crystal	space group	case	theory	remark	result
V2TiHfO8	-	(100)-cut slab, about 10 Å thick (on the ordered crystal's own axes), with Se for the outermost O	HISS	doubtful: this k-mesh is coarse for a metal	E_vac − EF 6.5 eV
(010)-oriented CuGe2P3 surface	Cc, no. 9	11.3 Å film	WC	doubtful: it includes the strain energy of another functional's geometry	surface energy γ 0.9 J m⁻²
Pd5Ir	P-6m2, no. 187	-	DFT (r2SCAN)	-	unit-cell parameter a 2.744 Å; lattice constant c 13.65 Å
Mo3SeS3Te2	Cm, no. 8	-	r2SCAN+rVV10	-	V/N 21 Å^3/atom
SrCsSb	P4/nmm, no. 129	-	PET-OMAD-S (machine-learned potential)	-	Hill shear modulus 6.65 GPa; Young's modulus (Voigt–Reuss–Hill average) 17.51 GPa; C11 29.91 GPa; C12 4.72 GPa; C13 11.90 GPa; C33 26.32 GPa
ZrHf5C3N3	Amm2, no. 38	N-site S (next to 5 Hf and 1 Zr), 8.33% S	rMS-RPBEl	-	mean density of states in a window of roughly ±0.4 eV centred on EF 0.217 states/eV per atom
MgCdZn2O4	I-42m	neutral Cd vacancy, 32-atom cell	GW (G0W0@r2SCAN)	doubtful: the cell, or its vacuum, may be too small for this result	theoretical max. energy gap near EF 2.262 eV; theoretical HOMO-LUMO gap 2.262 eV
LaVO4	P4/nbm	(100) surface, 8.6 Å film	r2SCAN+rVV10	-	surface energy γ 0.7 J m⁻²
YSr2S3	P-3m1, no. 164	-	r2SCAN+SOC	-	mean density of states in a window of roughly ±0.4 eV centred on EF 0.254 states/eV per atom
Pt2Al	I4/mmm	neutral Al vacancy, 27-atom cell	rMS-RPBEl	-	mean density of states in a window of roughly ±0.4 eV centred on EF 0.383 states/eV per atom
Ga9Au10Zn2Sb9	P3, no. 143	far pair	DFT (PBEsol)	-	mean density of states in a window of roughly ±0.4 eV centred on EF 0.364 states/eV per atom
(101)-oriented InAu2Mg3 surface	P4/mmm, no. 123	9.4 Å film	hybrid DFT (HSE06)	doubtful: it includes the strain energy of another functional's geometry	surface energy γ 0.9 J m⁻²
AuAgCl4	C2/c, no. 15	2D form, 2 layers	TASK	-	IP 7.1 eV
Nb3W6TaMo2	Immm	-	PET-OMat-S (machine-learned potential)	-	compression modulus 248 GPa
MoTaS3Se	Cm, no. 8	-	DFT (r2SCAN)	-	mean density of states in a window of roughly ±0.2 eV centred on EF 0.478 states/eV per atom
ZnZr2Y	P4mm, no. 99	-	DFT (r2SCAN)	-	unit-cell parameter a 3.331 Å; lattice constant c 8.322 Å